Computed values

* Ti4ZrN5 (Immm, No. 71): r²SCAN mean atomic volume 10.1 A^3/atom
* magnetite (Fe3O4) (Fd-3m), at 8 GPa: GGA-PBE N(E) within ~0.4 eV of E_F 0.443 states/eV per atom, degree of spin polarisation around E_F -70.45 %, largest on-site spin moment 3.308 μB; vs experimental value: Fe3O4 (Fd-3m) at ambient pressure: ordered moment = 3.6 μB (single crystal, for Fe, 298 K, B (octahedral) site, possibly 1.2% Ti, room temperature uncertain)
* MnCuRb3O4 (Cmcm, No. 63): r²SCAN magnetic moment per atom 0.56 μB/atom
* Ni3SO6 (R3, No. 146): PBE0 largest on-site spin moment 1.693 μB
* Pt2Ti2GeSi (Pmn2_1, No. 31), +1% uniaxial strain along [010]: GGA-PBEsol energy relative to the unstrained structure 0.830 meV atom⁻¹, applied uniaxial stress (σ > 0 for tension) 1.901 GPa
* PtHfS4 (P-4m2, No. 115): RPBE N(E) within ~0.2 eV of E_F 0.506 states/eV per atom
* GaSe, sheet: GGA-PBEsol valence band maximum below the vacuum level 5.85 eV
* WReO6 (P4/mmm): r²SCAN (remark: doubtful: it includes the strain energy of another functional's geometry) E_f -1.95 eV per atom
* V2RuBiO6 (R3, No. 146): WC (remark: not the ground state) magnetic moment per atom 0.01 μB/atom
* O3-RhNaO2, -1.5% biaxial strain in the (0001) plane: GGA-PBEsol static dielectric constant ε_0 10.0
* Hg6TiMg (P-6m2, No. 187): GGA-PBE calculated band gap 0.00 eV
* rock-salt KCl (Fm-3m): DFT-LDA E_f -2.13 eV per atom; vs experimental value: formation enthalpy = -436.75 kJ/mol, or -2.2633 eV/atom (298.15 K)
* MoWSe4 (P-6m2, No. 187), +2.4% biaxial strain in the (0001) plane: PET-OMAD-S+D3(BJ) (machine-learned potential) mean atomic volume 19.4 A^3/atom
* GaCuSSe (Pmm2, No. 25): GW (G₀W₀@PBE) calculated direct gap E_g,dir 0.444 eV; vs experimental value: GaCuSSe (I-42d): optical gap = 1.92 eV (absorption)
* GaCuBTe4 (I-4, No. 82), -1% uniaxial strain along [001]: GGA-PBE mean atomic volume 26.3 A^3/atom
* VCu3Se2S2 (Cmm2, No. 35), +1.2% biaxial strain in the (010) plane: r²SCAN longest Se bond length in the first coordination shell 2.419 angstrom, ε_⊥ (normal to the (010) plane) -0.841 %